Calculated properties

At the r2SCAN level, Hf₂ZrNi₂ in #127 shows an imaginary dielectric function ε2 (interband only) at 3 eV of 11 and an imaginary dielectric function ε2 (interband only) at 5 eV of 9.7.
At the r2SCAN level, LiCaGaF₆ in #163 shows a bulk modulus B of 71 GPa.
According to r2SCAN, La₈RuCu₂ in #12 has a distance between the nearest lanthanum and ruthenium atoms of 2.72 angstrom, a distance between the nearest lanthanum and copper atoms of 2.96 angstrom and a closest La–La contact distance of 3.32 angstrom.
According to r2SCAN, recoil-free γ-ray resonance absorption by iridium-193 in V₂Co₃Ir₃ in #47 has an average isomer shift relative to Ir metal of 1.34 mm/s.